Within rev-vdW-DF2, the band of the symmetric N-C stretch of CH3 bonded to N (3 modes per cell) at the reacting site after the step Zr-O-H* + Hf(NMe2)4 → Zr-O-Hf(NMe2)3* + HNMe2 (earlier: ZrCl4 binds at O-H and loses Cl as HCl, then H2O replaces the grafted group's Cl with OH, releasing HCl (three times)) on α-cristobalite SiO2(101) with 4.9 single silanols per nm² (1.6 nm² cell) (remark: not checked against measurements; the product may have lower forms) is found to have an integrated IR absorption intensity per cell, polarised along the surface normal of 120 km/mol.